Computed values

[r2SCAN, from the Fermi surface] Sc5Pt2Sb in I4/mcm: average plasma frequency = 1.53 eV
[r2SCAN+rVV10] tetragonal rubidium calcium antimonide RbCaSb in P4/nmm: mean refractive index change per unit pressure = 2.19 10⁻³ per GPa, maximum stress-optic coefficient = 26.3 per TPa, maximum M2 (longitudinal acoustic mode) = 8.27 10⁻¹⁵ s³/kg, maximum n⁷p²/(ρv) for Brillouin scattering = 96.4 10⁻⁹ m² s/kg